First-principles data

1. cubic Mn2FeGe in F-43m, #216: r²SCAN absorption cross section per unit volume of a small sphere in water from 400 to 700 nm 12 μm²/μm³, absorption cross section per unit volume of a small sphere in water from 700 to 1350 nm 4.7 μm²/μm³
2. AgIn4SnS8 in R3m: r²SCAN absorption cross section per unit volume of a small sphere in water from 400 to 700 nm 2.9 μm²/μm³, absorption cross section per unit volume of a small sphere in water from 700 to 1350 nm 2.0 μm²/μm³
3. tetragonal FeRhIr2 in P4/mmm, #123: r²SCAN absorption cross section per unit volume of a small sphere in water from 400 to 700 nm 7.3 μm²/μm³, absorption cross section per unit volume of a small sphere in water from 700 to 1350 nm 2.1 μm²/μm³
4. SmPd2Ge in Pnma: r²SCAN absorption cross section per unit volume of a small sphere in water from 400 to 700 nm 16 μm²/μm³, absorption cross section per unit volume of a small sphere in water from 700 to 1350 nm 4.6 μm²/μm³